3C-SiC (F-43m), Pt on Si's site, 3C polytype, charge -1, spin 3/2, about Td symmetry, nucleus: Si with 4 C at 1.85 to 1.90 Å, 3.1 Å from the atom with the most spin, mean of 12 alike
functional: r²SCAN on HSE06 geometries
remark: the isotropic part lacks core polarization
isotropic HFCC of ²⁹Si: 0.06 MHz
anisotropic HF interaction constant b for ²⁹Si (defined by A∥ = a + 2b): -0.20 MHz

Si-I, complex of a substitutional Al atom and a substitutional Se atom, charge 0, spin 1/2, about C3v symmetry, nucleus: Si with 4 Si at 2.35 to 2.36 Å, 5.83 Å from the atom with the most spin, mean of 3 alike
functional: DFT-HSE06
remark: probably depends on the cell's size; the isotropic part lacks core polarization
isotropic HFCC of ²⁹Si: -16.2 MHz
anisotropic HF interaction constant b for ²⁹Si (defined by A∥ = a + 2b): -0.28 MHz